Simulation summary

H2 S2 Sr1, 2D form; HSE06+D3; valence band maximum below the vacuum level 6.02 eV
Ca1 I1 Mg1 Sb1, 2D form, double layer, interlayer rotation 180°, I–I eclipsed across the interface; r2SCAN+D3(BJ); valence band maximum below the vacuum level 5.44 eV
Bi2 Pb2 S5, 2D form; TASK; valence band maximum below the vacuum level 6.38 eV
Ca1 Cl1 S1 Tl1, 2D form, bilayer, parallel stacking, Tl over Cl; r2SCAN+rVV10 (remark: doubtful); valence band maximum below the vacuum level 7.25 eV
Ge2 Se1 Te1, 2D form; HSEsol (remark: doubtful); valence band maximum below the vacuum level 4.27 eV
At2 Pb1, 2D form; DFT (LDA); valence band maximum below the vacuum level 6.11 eV
H1 I1 Se1 Zr1, 2D form; HLE17 (remark: doubtful); valence band maximum below the vacuum level 6.05 eV
B1 Se1, 2D form, parallel-stacked bilayer, Se on top of Se; r2SCAN+D3(BJ); valence band maximum below the vacuum level 5.74 eV
F1 I2 La1, 2D form; TASK; valence band maximum below the vacuum level 6.97 eV
Sc2Se3, sheet, two layers, parallel, Se over Se; N12-SX; valence band maximum below the vacuum level 6.80 eV
Cl1 Cr1 S1, 2D form; HISS (remark: doubtful); valence band maximum below the vacuum level 8.52 eV
As2 S1 Te2, 2D form, parallel-stacked bilayer, Te on top of Te; DFT (LDA); valence band maximum below the vacuum level 5.00 eV
Ag2 Br1 I1, 2D form, bilayer, one layer rotated by 180°, I directly above Ag; r2SCAN+D3(BJ) (remark: doubtful); valence band maximum below the vacuum level 6.33 eV
Ga2 Mn2 Se5, 2D form, 180°-twisted bilayer with Se directly above non-interfacial Se; hybrid DFT (HSE06); valence band maximum below the vacuum level 4.51 eV
S1 Sb2 Se2, 2D form, bilayer, parallel stacking, Se over S; optB88-vdW; valence band maximum below the vacuum level 5.56 eV
Bi2 Po2 S1, 2D form; MS0; valence band maximum below the vacuum level 4.90 eV
Ga1 Se1, 2D form, double layer, interlayer rotation 180°, Se–Se eclipsed across the interface; r2SCAN+D4; valence band maximum below the vacuum level 5.80 eV
S1 Te1 W1, 2D form, bilayer, parallel stacking, S over W; r2SCAN+D3(BJ) (remark: doubtful); valence band maximum below the vacuum level 3.16 eV
LuOBr, sheet, two layers, turned 180°, Br over O; HISS+SOC; valence band maximum below the vacuum level 8.23 eV
In2SeS, sheet, two layers, parallel, S over Se; r2SCAN+rVV10 (remark: doubtful); valence band maximum below the vacuum level 6.05 eV
H1 Se2 V1, 2D form, parallel-stacked bilayer, Se on top of Se; HISS; valence band maximum below the vacuum level 6.19 eV
Ni1 O2, 2D form; HISS; valence band maximum below the vacuum level 10.60 eV
Bi2 Po3, 2D form, double layer, interlayer rotation 180°, Po–Po eclipsed across the interface; rev-vdW-DF2; valence band maximum below the vacuum level 4.84 eV
Mg1 O6 Si2 Sn1, 2D form, bilayer, parallel stacking, Sn over Mg; DFT (LDA) (remark: doubtful); valence band maximum below the vacuum level 3.04 eV
Ga2 Se1 Te1, 2D form, bilayer, one layer rotated by 180°, Se directly above Te; PBEsol+D3(BJ) (remark: doubtful); valence band maximum below the vacuum level 4.68 eV
SnAt2, sheet, two layers, parallel, At over Sn; r2SCAN+rVV10; valence band maximum below the vacuum level 5.47 eV
Ge1 P1, 2D form, bilayer, one layer rotated by 180°, P directly above Ge; HISS; valence band maximum below the vacuum level 5.95 eV
NbS2H, sheet, two layers, parallel, S over S; rev-vdW-DF2; valence band maximum below the vacuum level 6.60 eV
O3 Sn1 Zn1, 2D form, parallel-stacked bilayer, O on top of O; HSE12s (remark: doubtful); valence band maximum below the vacuum level 6.50 eV
SiS2, sheet, two layers, turned 180°, S over S; PBEsol+D3(BJ); valence band maximum below the vacuum level 6.28 eV
Al1 Ga1 S1 Se1, 2D form, bilayer, parallel stacking, Se over S; PBEsol+D3(BJ) (remark: doubtful); valence band maximum below the vacuum level 5.02 eV
As1 Ga1 Si1 Te1, 2D form, bilayer, one layer rotated by 180°, Te directly above Si; PBEsol+D3(BJ) (remark: doubtful); valence band maximum below the vacuum level 5.11 eV